Calculated properties

compound; case; functional; remark; result
COOH adsorbed on the Ir (100) facet; -; r²SCAN+rVV10//rev-vdW-DF2; the same calculation in rev-vdW-DF2 missed its lab check; ΔEf (vs. H₂O(g), CH₄(g), H₂(g)) 0.85 eV
HCO adsorbed on Mo(110) already carrying 1.7 C₆H₆ adsorbates per square nanometre; simulation cell of 1.75 nm² in the surface plane; r²SCAN+rVV10//rev-vdW-DF2; the same calculation in rev-vdW-DF2 missed its lab check on clean surfaces; ΔEf (vs. CH₄(g), H₂O(g), H₂(g)) 0.22 eV
atomic H on Cl-precovered Rh(211) (5.6 Cl/nm²); simulation cell of 1.07 nm² in the surface plane; optB88-vdW//rev-vdW-DF2; the same calculation in rev-vdW-DF2 missed its lab check on clean surfaces; "ΔE_form, H₂(g) reference -0.34 eV; change in adsorption energy relative to the clean surface (positive = weaker binding) 0.18 eV"
cyclo[CH₂CH₂CHCHCH₂CHCHCH] adsorbate on the Al/Cu-terminated (101) surface of the θ phase of CuAl₂; -; optB88-vdW//rev-vdW-DF2; the same calculation in rev-vdW-DF2 missed its lab check; formation energy ΔEf with respect to gaseous CH₄ and H₂ 7.67 eV
O interstitial near the amorphous SiO₂/amorphous InGaZnO₄ interface; 1.8 Å into the amorphous SiO2 from interface 1, bonded to 2 Si at charge +2, bonded to 2 Si at charge -2, Fermi level at the VBM of amorphous InGaZnO4, against O2 molecules; DFT-HSE06; "one site in one model; includes a wider rearrangement of the stack; the defect moves or rebonds away from this site; not converged with the cell's size; an unsure charge correction; its depth differs with its charge; not checked against measurements"; ΔHf (q = +2) -0.56 eV
interstitial O near the interface of SiO2 on 4H-SiC(11-20); 0.8 Å into the amorphous SiO2 from interface 1, bonded to 2 Si at charge 0, bonded to 2 Si at charge -2, Fermi level at the VBM of 4H-SiC, against O2 molecules; DFT-r2SCAN; "one site in one model; the defect moves or rebonds away from this site; not checked against measurements"; ΔHf (q = 0) -0.98 eV
Al(CH3CH(CH2)CH3)(acac) adsorbed on Al-terminated NiAl(100); acac: acetylacetonate; optB88-vdW//rev-vdW-DF2; the same calculation in rev-vdW-DF2 missed its lab check; formation energy ΔEf with respect to solid aluminum and gaseous CH₄, H₂O and H₂ 2.38 eV
Si vacancy near the Si(001)/pseudomorphic Ge interface; 4.8 Å into the Si from interface 1, at a site bonded to 4 Si, Fermi level at the VBM of Ge, against Si; DFT-r2SCAN; "one site in one model; not checked against measurements"; "ΔHf (q = 0) 3.93 eV; ΔHf (q = -1) 3.57 eV; ΔHf (q = -2) 3.31 eV"
COOH* on cod-precovered Ru(0001) (1.3 cod/nm²); 1.59 nm² cell, cod: 1,5-cyclooctadiene; rev-vdW-DF2; this method missed its lab check on clean surfaces; ΔEf (vs. H₂O(g), CH₄(g), H₂(g)) 0.88 eV
oxygen vacancy (V_O) in the vicinity of the SiO₂/Ge(001) interface; 2.8 Å into the amorphous SiO2 from interface 2, at a site bonded to 2 Si, Fermi level at the VBM of Ge, against O2 molecules; DFT-r2SCAN; "one site in one model; not converged with the cell's size; not checked against measurements"; ΔHf (q = +2) 8.08 eV
CH3CH2CH adsorbed on Si-terminated Mo5Si3(110); -; rev-vdW-DF2; this method missed its lab check; formation energy ΔEf with respect to gaseous CH₄ and H₂ 1.72 eV
interstitial H in amorphous Sn-Zn oxide (Sn:Zn = 1:2); mean over 5 sites with 1 Sn + 1 Zn around the hydroxyl's O, Fermi level at the conduction band minimum, against ½H2; DFT-HSE06; "a learned potential made the glass; not checked against measurements"; charged-state formation energy (q = +1) -0.80 eV
low-density amorphous InGaZnO₄ (5.24 g/cm³) with one O atom replaced by F; threefold O site in the pristine host with Ga at 1.87 Å and In at 2.11 and 2.15 Å, EF = EC, ½F₂ and ½O₂ as references; DFT-r2SCAN; "a learned potential made the glass; not checked against measurements; one site in one model; it settled at another place or with other bonds"; charged-state formation energy (q = +1) -0.87 eV
WO(C₆H₆) adsorbed on the W (110) facet; -; r²SCAN+rVV10//rev-vdW-DF2; "the same calculation in rev-vdW-DF2 missed its lab check; an adsorbate's ring lies on the surface, and has nearly left its metal"; formation energy ΔEf with respect to solid tungsten and gaseous CH₄, H₂O and H₂ 3.77 eV
H interstitial in the interfacial region of HfO₂ on In-terminated (001) InP; 0.5 Å into the amorphous HfO2 from interface 2, the lower cation-terminated (001) face of InP against HfO2, bonded to 1 H at charge +1, bonded to 1 Hf + 1 In at charge -1, Fermi level at the VBM of InP, against H2 molecules; HISS; "one site in one model; the defect moves or rebonds away from this site; not checked against measurements"; ΔHf (q = +1) -1.82 eV
O interstitial near the amorphous HfO₂/amorphous In₂O₃ interface; 1.4 Å into amorphous In₂O₃ from interface 1, bonded to 2 In + 1 O at charge +2 and to 4 In at charge -2, EF at the VBM of amorphous In₂O₃, vs O₂ molecules; DFT-HSE06; "one site in one model; its depth differs with its charge; not checked against measurements"; ΔHf (q = +1) -0.15 eV
SiFI adsorbed on Co/Si-terminated CoSi2(110); -; r²SCAN+rVV10//rev-vdW-DF2; the same calculation in rev-vdW-DF2 missed its lab check; reaction energy of formation from gaseous HF, SiH₄, HI and H₂ -3.09 eV
atomic H adsorbed on Si-terminated NiSi2(111) precovered with 6.9 I per nm²; 1.15 nm² cell; optB88-vdW//rev-vdW-DF2; the same calculation in rev-vdW-DF2 missed its lab check on clean surfaces; "ΔE_form, H₂(g) reference -0.26 eV; change in adsorption energy relative to the clean surface (positive = weaker binding) 0.04 eV"
V_In near the HfO₂/In-terminated InAs(001) interface; 6.7 Å into the InAs from interface 2, the lower cation-terminated (001) face of InAs against HfO2, at a site bonded to 4 As, Fermi level at the VBM of InAs, against tetragonal In; HISS; "one site in one model; the defect moves or rebonds away from this site; a hybrid's energy for a metal is a doubtful reference; not checked against measurements"; "ΔHf (q = +3) 2.32 eV; ΔHf (q = +2) 3.04 eV; ΔHf (q = +1) 3.00 eV; ΔHf (q = 0) 4.04 eV"
O interstitial near the amorphous Al₂O₃/amorphous SiO₂ interface; 0.5 Å into the amorphous Al2O3 from interface 2, bonded to 1 O + 1 Si at charge +1, bonded to 1 Al + 1 Si at charge -2, Fermi level at the VBM of amorphous Al2O3, against O2 molecules; DFT-r2SCAN; "one site in one model; not checked against measurements"; ΔHf (q = 0) 1.05 eV
H interstitial near the amorphous La₂O₃/amorphous SiO₂ interface; z = 4.2 Å into a-SiO₂ (z = 0 at interface 1), nearest bonded atoms 1 O at q = +1 and 1 Si at q = -1, εF = ε_VBM of a-La₂O₃, μ set by molecular H₂; DFT-HSE06; "one site in one model; its depth differs with its charge; not checked against measurements"; ΔHf (q = -1) 4.25 eV
PH adsorbed on the (110) facet of tetragonal-phase MoSi₂ terminated by molybdenum and silicon; -; r²SCAN+rVV10//rev-vdW-DF2; the same calculation in rev-vdW-DF2 missed its lab check; formation energy ΔEf with respect to gaseous PH₃ and H₂ -1.38 eV
atomic O adsorbed on Ru/Si-terminated CsCl-type RuSi(110) precovered with 10.3 O per nm²; simulation cell of 0.97 nm² in the surface plane; r²SCAN+rVV10//rev-vdW-DF2; "the same calculation in rev-vdW-DF2 missed its lab check on clean surfaces; the surface itself rearranges; the layer rearranges into a lower form than its reference; may include a further rebuilding of the surface"; "formation energy ΔEf with respect to gaseous H₂O and H₂ -0.62 eV; change in adsorption energy relative to the clean surface (positive = weaker binding) -0.32 eV"
H_i at the SiO₂/Al₀.₂₅Ga₀.₇₅N interface for both polarities of Al₀.₂₅Ga₀.₇₅N; 3.6 Å from interface 2 into the amorphous SiO₂, N-polar (0001̄) Al₀.₂₅Ga₀.₇₅N/SiO₂, 1 O neighbours in charge state +1, 1 Ga in charge state -1, Fermi level at the valence-band maximum of Al₀.₂₅Ga₀.₇₅N, referenced to H₂ molecules; DFT-r2SCAN; "one site in one model; not checked against measurements"; ΔHf (q = +1) -2.34 eV